When the barium gallium bismuth antimonide Ba₆GaBiSb (P6̄, hexagonal) is calculated with TASK, the calculated band gap is 0.00 eV.

When C2 Mo2 N3 Ti3 (R3m, rhombohedral) (at 4 GPa) is calculated with r2SCAN meta-GGA, the calculated band gap is 0.00 eV.

When Cr2PdTe6 (P-31m) is calculated with HSE06 hybrid DFT, the calculated band gap is 0.00 eV.

We ran HSE06 hybrid DFT on As5 B2 Ga3 (Imm2, orthorhombic) and found that its calculated band gap is 1.27 eV.

We ran DFT (PBEsol) on CdSnBi₂ intermetallic (Fm3̄m, cubic) (at 6 GPa) and found that its calculated band gap is 0.00 eV.

We ran r2SCAN meta-GGA on CaO2 (I4/mmm) (at 4 GPa) and found that its calculated band gap is 3.54 eV.

We ran HSE06 hybrid DFT on Hf2 S3 Se3 Sn1 (P3m1, trigonal) and found that its calculated band gap is 0.94 eV.

We ran r2SCAN meta-GGA on the tantalum molybdenum nitride Ta₃MoN₂ (P3m1, trigonal) (biaxially strained by +3% in the (0001) plane) and found that its calculated band gap is 0.00 eV.

We ran PBEsol+DMFT on the niobium tungsten hafnium oxide Nb₂WHfO₈ (Cmmm, orthorhombic) (with the lattice vectors of Nb₂WTiO₈) and found that its calculated band gap is 0.00 eV.

When Br1 I1 (Cmcm, orthorhombic) (biaxially strained by -1% in the (001) plane) is calculated with revPBE0, the calculated band gap is 3.00 eV.

When Cd1 Li2 S2 Se2 Si1 (Pm, monoclinic) is calculated with DD-RSH-CAM, the calculated band gap is 3.53 eV.

Experimentally, unstrained SiC (6H, P63mc) has a band gap of 3.02 eV (0 K, indirect). When 21H-SiC (P3m1, trigonal) (biaxially strained by +3% in the (0001) plane) is calculated with GFN1-xTB (tight binding), the calculated band gap is 1.96 eV.

We ran HSE06 hybrid DFT on Al3 In4 P6 Sb1 (R3m, rhombohedral) and found that its calculated band gap is 1.17 eV.

When Al4 Br6 C1 O1 (R3m, rhombohedral) (with the lattice vectors of CAl₄Cl₆O) is calculated with rVV10, the calculated band gap is 2.01 eV.

When the calcium lanthanum palladium silicide CaLaPd₂Si₄ (Amm2, orthorhombic) is calculated with N12, the calculated band gap is 0.00 eV.

When the titanium bismuth antimonide Ti₂BiSb₃ (Fmm2, orthorhombic) (biaxially strained by +1% in the (001) plane) is calculated with WC, the calculated band gap is 0.00 eV.

We ran r2SCAN meta-GGA on YSc2Al2N5 (R3m) (-1% biaxial strain in the (0001) plane) and found that its calculated band gap is 0.54 eV.

We ran DD-r2SCANH on Al1 Cl1 Se1 (Pmmn, orthorhombic) (at 2 GPa) and found that its calculated band gap is 2.58 eV.

When Fe₂MnNi₄ intermetallic (Imm2, orthorhombic) is calculated with r2SCAN meta-GGA (remark: doubtful: it relaxed to a cell whose proportions differ from the given one's by over 8%), the calculated band gap is 0.00 eV.

We ran HSE06@PBE on B2 C2 Li1 Na1 (P6̄m2, hexagonal) and found that its calculated band gap is 1.76 eV.

When Nb₅MnPt₄ intermetallic (P4/mmm, tetragonal) (with the lattice vectors of Nb₅MnRh₄) is calculated with BEEF-vdW, the calculated band gap is 0.00 eV.

Experimentally, Ta2O5 (phase not stated) has a band gap of 4.0 eV. When Ta2O5 (Cmmm) (started as Cmmm) is calculated with HSE06@PBE, the calculated band gap is 3.97 eV.

When HfS2 (P-3m1) is measured, the band gap is 2.0 eV (indirect). We ran HSE06+D3(BJ) on 1T-HfS₂ (P3̄m1, trigonal) and found that its calculated band gap is 1.85 eV.

We ran r2SCAN meta-GGA on ZrRuOsAl intermetallic (F4̄3m, cubic) and found that its calculated band gap is 0.00 eV.

We ran evGW0@r2SCAN on Cd2 Se3 Te2 Zn3 (R3m, rhombohedral) and found that its calculated band gap is 1.09 eV.

We ran MS1 on Ga1 In5 P4 Sb2 (Cm, monoclinic) (biaxially strained by -0.8% in the (001) plane) (remark: doubtful: the gap is so narrow that the bands may be crossed or inverted) and found that its calculated band gap is 0.02 eV.

When Mo1 S2 Se4 Ti2 (P3m1, trigonal) is calculated with HSEsol, the calculated band gap is 0.33 eV.

When C₄H₄Cl₂HgN₂O (P2₁/c, monoclinic) (at 3 GPa) is calculated with DSH+SOC, the calculated band gap is 5.04 eV.

When the iron silicide Fe₅Si₇ (I4mm, tetragonal) (-3% equibiaxial strain in (001), other strain components zero) is calculated with DFT (PBEsol), the calculated band gap is 0.00 eV.

When the barium strontium tantalum oxide Ba₃SrTa₂O₉ (P6₃/m, hexagonal) is calculated with DFT-LDA, the calculated band gap is 4.13 eV.

We ran r2SCAN meta-GGA on the vanadium phosphide V₂P (Pnma, orthorhombic) and found that its calculated band gap is 0.00 eV.

We ran r2SCAN+D3(BJ) on C₄H₁₂Br₄FeP (F4̄3m, cubic) and found that its calculated band gap is 1.87 eV.